compound & symmetry & system & functional & calculated band gap [eV] \\
\hline
As2Sr3 & Immm, #71 & - & TASK & 1.54 \\
Cu3KLiNaP2 & R3m, #160 & - & HSE & 1.22 \\
O8Ti3V & Immm, #71 & under biaxial strain of +1.5% in the (100) plane & PBEsol+DMFT & 0.48 \\
Ag2HfO6Se & R3, #146 & - & LDA & 0.35 \\
Se5Sn6 & C2/m, #12 & - & r²SCAN & 0.00 \\
Cd6MgS6Se2Zn & Fmm2, #42 & under biaxial strain of +3.6% in the (010) plane, other dimensions fixed & M06-SX & 1.87 \\
As4H4In4KRb3 & R3m, #160 & - & r²SCAN & 1.19 \\
PbSe3Sn & P4/mbm, #127 & - & HSE & 0.00 \\